DFT results

| crystal | space group | functional | hyperbolic bandwidth [eV] | interband ε2 averaged over 800–2500 nm |
|---|---|---|---|---|
| Sr₂NiZnGa₂ | Ibam | r2SCAN | 0.00 | 26 |
| Ba2AgTe4 | P-4m2 | r2SCAN+rVV10 | 1.74 | 3.7 |
| Ag₂Ga₁₀Sn | Fmmm | r2SCAN | 0.00 | 113 |
| Ta5Nb5Ir2 | C2/m | r2SCAN | 0.00 | 66 |
| LaGa₃Ge | Cmcm | r2SCAN | 0.00 | 55 |
| TmAu₃ | Pmmn | r2SCAN | 0.00 | 41 |
| Ba2Au4InAl3 | P-4m2 | r2SCAN | 0.00 | 41 |
| Ba₃Pt₂Sn₇ | Cmmm | r2SCAN | 0.00 | 33 |
| ErPdSn | P6̄2m | r2SCAN | 0.00 | 23 |
| Sr₄Ir₂Zn₃ | C2/m | r2SCAN | 0.00 | 32 |
| Mg₆InGa₂ | Immm | r2SCAN | 0.00 | 64 |
| Zr2Sb | I4/mmm | r2SCAN | 0.00 | 32 |